First-principles data

monoclinic IrN2 (P21/c, no. 14), +2.4% isotropic strain within the (010) plane by CHGNet 0.3.0 (machine-learned potential) (remark: doubtful) → strain energy Es 16.13 meV atom⁻¹, avg. in-plane stress (+ = tension) 10.37 GPa
rhombohedral Cd2Hg2MgTe5 (R3m, no. 160), +1% isotropic strain within the (0001) plane by DFT-PBEsol → strain energy Es 1.517 meV atom⁻¹, avg. in-plane stress (+ = tension) 0.705 GPa
CuNiO2 (C2/m), +1% biaxial strain in the (001) plane, other dimensions held by PET-OMat-S (machine-learned potential) → strain energy Es 2.165 meV atom⁻¹, avg. in-plane stress (+ = tension) 3.397 GPa
β-N4Si3, under uniaxial strain of -0.75% in the [11-20] direction by GFN1-xTB (tight binding) → strain energy Es 0.454 meV atom⁻¹, uniaxial tensile stress (negative in compression) -1.716 GPa
tetragonal La2Mg2Pd (I4/mmm, no. 139), +3% isotropic strain within the (001) plane by r2SCAN+SOC → strain energy Es 9.254 meV atom⁻¹, avg. in-plane stress (+ = tension) 1.695 GPa
monoclinic Ge2SiSn (Pm, no. 6), under uniaxial strain of +2% in the [010] direction by hybrid DFT (HSE06) → strain energy Es 3.475 meV atom⁻¹, uniaxial tensile stress (negative in compression) 2.211 GPa
rhombohedral AlBGa4N6 (R3, no. 146), under uniaxial strain of -2% in the [0001] direction by DFT (r2SCAN) → strain energy Es 4.914 meV atom⁻¹, uniaxial tensile stress (negative in compression) -7.667 GPa
rhombohedral H3LiMg (R3c, no. 161), sheared by +0.75% between the [11-20] and [1-100] axes by DFT-PBEsol → strain energy Es 0.052 meV atom⁻¹, τ 0.243 GPa
monoclinic HfS10Ti4 (C2/m, no. 12), +0.8% isotropic strain within the (001) plane by r2SCAN+rVV10 → strain energy Es 0.875 meV atom⁻¹, avg. in-plane stress (+ = tension) 0.875 GPa
trigonal NiO6SrTe (P312, no. 149), +1.2% isotropic strain within the (0001) plane by DFT (r2SCAN) → strain energy Es 3.297 meV atom⁻¹, avg. in-plane stress (+ = tension) 3.297 GPa
rhombohedral GeSi (R-3m, no. 166), +1.5% isotropic strain within the (0001) plane by DFT-PBEsol → strain energy Es 5.627 meV atom⁻¹, avg. in-plane stress (+ = tension) 2.753 GPa
Cu2Al3 (P-3m1), +1.2% shear strain between [11-20] and [0001] by PET-OMat-S (machine-learned potential) → strain energy Es 0.228 meV atom⁻¹, τ 0.419 GPa
orthorhombic AgBaLaS3 (Cmcm, no. 63), under uniaxial strain of -3% in the [001] direction by MACE-MPA-0 (machine-learned potential) → strain energy Es 5.086 meV atom⁻¹, uniaxial tensile stress (negative in compression) -2.056 GPa
Ga3Al2Bi3Sb2 (C2), +2.4% biaxial strain in the (001) plane by SevenNet-l3i5 (machine-learned potential) → strain energy Es 6.067 meV atom⁻¹, avg. in-plane stress (+ = tension) 1.259 GPa
tetragonal Al2As5Ga2In (I-4m2, no. 119), +3% axial strain along [110] at fixed cross-section by DFT-PBEsol → strain energy Es 6.633 meV atom⁻¹, uniaxial tensile stress (negative in compression) 2.947 GPa
monoclinic In2Te (C2/m, no. 12), -1.5% isotropic strain within the (001) plane by hybrid DFT (HSE06) (remark: doubtful) → strain energy Es 4.258 meV atom⁻¹, avg. in-plane stress (+ = tension) -1.443 GPa